Simulation summary

Calculations on H interstitial near the Ge(001) interface with Al2O3 (7.0 Å deep on the Ge side of interface 2, lower Ge(001)/Al2O3, 2 Ge bonds at q = +1, 1 Ge bonds at q = -1) with HISS (remark: one site in one model; the same calculation in HSE06 missed its lab check) yield an effective Hubbard correlation energy U of the defect at charge 0 of -0.41 eV.
Calculations on a Si vacancy near the Si(001)/pseudomorphic Ge interface (7.5 Å from interface 1 into the Si, bonded to 4 Si atoms) with HISS (remark: one site in one model; the same calculation in HSE06 missed its lab check) yield an effective Hubbard correlation energy U of the defect at charge -1 of 0.29 eV.
With TASK, we obtain for interstitial O near the interface of Hf0.5Zr0.5O2/SiO2 on Si(001) (1.5 Å into the amorphous SiO2 from interface 2, the first interface of SiO2 with Hf0.5Zr0.5O2, bonded to 1 O + 1 Si at charge 0, bonded to 2 Si at charge -2) (remark: one site in one model; the defect moves or rebonds away from this site; not converged with the cell's size; its depth differs with its charge; the same calculation in HSE06 missed its lab check) an effective Hubbard correlation energy U of the defect at charge -1 of -1.34 eV.
With HISS, we obtain for interstitial N near the interface of SiO2 on Si3N4 (1.1 Å into the amorphous SiO2 from interface 2, bonded to 1 N + 1 Si at charge +1, bonded to 3 Si at charge -3) (remark: one site in one model; its depth differs with its charge; the same calculation in HSE06 missed its lab check) an effective Hubbard correlation energy U of the defect at charge 0 of -0.19 eV.
With r2SCAN, we obtain for O interstitial near the Si(110) interface with SiO2 (d = 1.7 Å into Si from interface 1, 2-fold Si coordination for q = 0, 2-fold for q = -2) (remark: one site in one model; its rebonding leaves an atom further out short of a bond; the defect moves or rebonds away from this site; its depth differs with its charge; the same calculation in HSE06 missed its lab check) an effective Hubbard correlation energy U of the defect at charge -1 of -2.80 eV.
With TASK, we obtain for oxygen interstitial close to the amorphous HfO2/amorphous In2O3 interface (1.7 Å into the amorphous HfO2 from interface 2, bonded to 2 In + 1 O at charge +2, bonded to 2 Hf + 1 In at charge -2) (remark: one site in one model; not converged with the cell's size; its depth differs with its charge; the same calculation in HSE06 missed its lab check) an effective Hubbard correlation energy U of the defect at charge +1 of -0.25 eV.